Calculated properties

IrLaGe3 (space group No. 107); SevenNet-0 (machine-learned potential); ΔE_f -0.72 eV atom⁻¹
Ca2SCl2 (space group No. 164); optB88-vdW; ΔE_f -2.61 eV atom⁻¹
PdCu4Sb (space group F-43m); SCAN; ΔE_f -0.03 eV atom⁻¹
InCuAu4 (space group No. 12); DFT-LDA; ΔE_f -0.07 eV atom⁻¹
Al2B2AsBi3 (space group No. 5); AM05 (remark: doubtful: it includes the strain energy of another functional's geometry); ΔE_f 0.43 eV atom⁻¹
LaSr2NaS4 (space group No. 10); PET-OMAD-S (machine-learned potential); ΔE_f -1.96 eV atom⁻¹
Mg4SbAs7 (space group P1); PET-OMat-S (machine-learned potential); ΔE_f -0.25 eV atom⁻¹
TiZrGe2Sb2 (space group No. 99); rSCAN; ΔE_f -0.55 eV atom⁻¹
Nb4B2SnTe (space group No. 187); SOGGA; ΔE_f -0.54 eV atom⁻¹
Zr2TiS3Se3 (space group R3); rVV10; ΔE_f -1.42 eV atom⁻¹
Ag2BaBr8 (space group No. 97); HSE06 hybrid DFT (remark: doubtful: it includes the strain energy of another functional's geometry); ΔE_f -0.72 eV atom⁻¹
Y3Ru2Ga (space group P4/mmm); r2SCAN meta-GGA; ΔE_f -0.48 eV atom⁻¹
Os2SrO6 (space group No. 162); DFT (PBEsol); ΔE_f -1.53 eV atom⁻¹
Rh4LaMg (space group No. 216); DFT (PBEsol); ΔE_f -0.41 eV atom⁻¹
HfRuGa5 (space group P4/mmm); vdW-DF3-opt1; ΔE_f -0.36 eV atom⁻¹
IrCuZn4Si2 (space group P-6m2); DFT-LDA; ΔE_f -0.14 eV atom⁻¹
Ni2PtFe3 (space group No. 65); DFT (PBEsol); ΔE_f -0.11 eV atom⁻¹
NbTi2Ge6 (space group No. 21); HSE06 hybrid DFT; ΔE_f -0.43 eV atom⁻¹
ScYAsTe (space group No. 160); HSE06 hybrid DFT; ΔE_f -1.61 eV atom⁻¹
Mg2RuGa3 (space group R-3m); OFR2; ΔE_f -0.29 eV atom⁻¹
AlZn2Cu (space group No. 59); SG4; ΔE_f -0.06 eV atom⁻¹
Sb2AlNAs2 (space group P3m1); DFT-LDA; ΔE_f 0.22 eV atom⁻¹
Be2PN3 (space group No. 36); MACE-MPA-0 (machine-learned potential); ΔE_f -1.08 eV atom⁻¹
Ti4O (space group Pm-3m); r2SCAN meta-GGA; ΔE_f -1.20 eV atom⁻¹
Al5AgTi4 (space group No. 123); r2SCAN meta-GGA; ΔE_f -0.38 eV atom⁻¹
Sc2VMoGa2 (space group P-4m2); PET-OMat-S (machine-learned potential); ΔE_f -0.36 eV atom⁻¹
PdTi4 (space group No. 139); HSE06 hybrid DFT (remark: doubtful: it includes the strain energy of another functional's geometry); ΔE_f -0.24 eV atom⁻¹
BaCa3S4 (space group P4/mmm); HSE06 hybrid DFT; ΔE_f -2.24 eV atom⁻¹
Ta3NbAs4Se4 (space group Pm); DFT (PBEsol); ΔE_f -0.45 eV atom⁻¹
Li2GeSTe2 (space group No. 156); r2SCAN meta-GGA; ΔE_f -0.55 eV atom⁻¹
Te2O2I7Br (space group No. 1); DFT-LDA (remark: doubtful: it includes the strain energy of another functional's geometry); ΔE_f -0.59 eV atom⁻¹
Cd2Ge (space group No. 225); HSE06 hybrid DFT; ΔE_f 0.09 eV atom⁻¹